- Cu$_4$ZnSi [#63]: r2SCAN meta-GGA ω$_p$ 6.72 eV, Fermi velocity v$_F$ (rms) 8.22 ×10⁵ m/s, product of resistivity and mean free path 9.65 ×10⁻¹⁶ Ω m², lowest Drude plasma frequency 5.69 eV, highest plasma frequency ω$_p$ in any direction 7.36 eV, figure of merit ρλ along the optimal transport axis 8.29 ×10⁻¹⁶ Ω m²
- Co2PdGa3 [P4/mmm]: r2SCAN meta-GGA volume per atom 13 Å3/atom
- BaCu4As2 [R-3m]: r2SCAN meta-GGA absorptive part of the interband relative permittivity at 0.5 eV 10, absorptive part of the interband relative permittivity at 0.75 eV 8.6, absorptive part of the interband relative permittivity at 1 eV 9.0, absorptive part of the interband relative permittivity at 1.25 eV 9.0, absorptive part of the interband relative permittivity at 1.5 eV 15, absorptive part of the interband relative permittivity at 2 eV 18
- TiCoRuZn [#99]: r2SCAN meta-GGA CIE L* 78, CIELAB a* 1, b* -3, C* value in CIELAB color space 3
- CoSn4 [Fdd2]: r2SCAN meta-GGA volume per atom 24 Å3/atom
- CrSnF$_4$ [#109]: r2SCAN+U 3d-projected electron count per Cr site in the occupied bands 4.3, centroid of the occupied Cr 3d PDOS (E$_{VBM}$ = 0) -1.63 eV, 5s-projected electron count per Sn site in the occupied bands 1.8, centroid of the occupied Sn 5s PDOS (E$_{VBM}$ = 0) -5.05 eV, 5p-projected electron count per Sn site in the occupied bands 0.7, centroid of the occupied Sn 5p PDOS (E$_{VBM}$ = 0) -6.38 eV
- Hf2TiPd4Sb4 [Pm]: r2SCAN meta-GGA computed band gap E$_g$ 0.0 eV
- Rh3AuZn4 [Pmmm]: r2SCAN meta-GGA bulk elastic modulus 181 GPa
- FrAl2F7 [P2/m]: r2SCAN meta-GGA computed band gap E$_g$ 7.5 eV
- Ca$_2$NiCuSn$_4$ [#38]: r2SCAN meta-GGA optical dielectric constant (real part, 633 nm) 2.7, imaginary dielectric function ε$_2$(633 nm) 15
- Li2UCl6 [P-31c, no. 163]: r2SCAN+rVV10 Bader volume averaged over Li sites 3.7 Å3, Bader volume averaged over U sites 18.8 Å3, Bader volume averaged over Cl sites 31.5 Å3
- W$_2$MoMn$_5$B$_2$ [#127]: r2SCAN meta-GGA Mo-projected spin moment magnitude from a calculation with spin-orbit coupling 0.66 μ_B